DFT results

Mg2LaCa in P4/mmm was studied in r2SCAN meta-GGA, where its quadrupole coupling size (La) equals 13.2 MHz, its highest NQR line (La) equals 2.83 MHz, its field gradient Vzz (Mg) equals 0.11 ×10²¹ V/m², its field gradient's asymmetry (Mg) equals 0.00, its quadrupole coupling size (Mg) equals 0.544 MHz and its highest NQR line (Mg) equals 0.163 MHz.

Within r2SCAN meta-GGA, NiVP2 in Pnma is found to have a quadrupole coupling size (Ni) of 9.63 MHz and a highest NQR line (Ni) of 5.11 MHz.

VTiSe4 in P2/m was studied in r2SCAN+rVV10, where its quadrupole coupling size (V) equals 4.01 MHz and its highest NQR line (V) equals 0.845 MHz.

As2O2Cl6 in P21/c was studied in r2SCAN+rVV10, where its quadrupole coupling size (O) equals 8.21 MHz and its highest NQR line (O) equals 2.33 MHz.

Within r2SCAN meta-GGA, MgAg6In2 in P42/mnm is found to have a quadrupole coupling size (In) of 8.99 MHz and a highest NQR line (In) of 1.50 MHz.

Within r2SCAN meta-GGA, VUTlO6 in C2 is found to have a quadrupole coupling size (V) of 7.16 MHz and a highest NQR line (V) of 1.49 MHz.

Within r2SCAN+rVV10, Ru2SrBaSi2 in P4mm is found to have a quadrupole coupling size (Sr) of 20.3 MHz, a highest NQR line (Sr) of 3.38 MHz, a field gradient Vzz (Ru) of 10.1 ×10²¹ V/m², a field gradient's asymmetry (Ru) of 0.05, a quadrupole coupling size (Ru) of 112 MHz and a highest NQR line (Ru) of 33.5 MHz.

Zn2Cu2PtNi2 in C2/m was studied in r2SCAN meta-GGA, where its quadrupole coupling size (Cu) equals 13.0 MHz, its highest NQR line (Cu) equals 6.64 MHz, its field gradient Vzz (Zn) equals 2.70 ×10²¹ V/m², its field gradient's asymmetry (Zn) equals 0.46, its quadrupole coupling size (Zn) equals 7.95 MHz and its highest NQR line (Zn) equals 2.30 MHz.

Zr6BSb2 in P-62m was studied in r2SCAN meta-GGA, where its quadrupole coupling size (Sb) equals 7.16 MHz and its highest NQR line (Sb) equals 2.15 MHz.

Al2Au3Sc in P6_3/mmc was studied in r2SCAN meta-GGA, where its quadrupole coupling size (Al) equals 3.55 MHz and its highest NQR line (Al) equals 1.07 MHz.

Within r2SCAN+rVV10, Tl3La2BiTe6 in C2/m is found to have a quadrupole coupling size (Bi) of 109 MHz and a highest NQR line (Bi) of 18.0 MHz.

Within r2SCAN meta-GGA, La2CrVS6 in P21/c is found to have a quadrupole coupling size (Cr) of 7.48 MHz, a highest NQR line (Cr) of 3.84 MHz, a field gradient Vzz (V) of 5.01 ×10²¹ V/m², a field gradient's asymmetry (V) of 0.35, a quadrupole coupling size (V) of 6.30 MHz and a highest NQR line (V) of 1.33 MHz.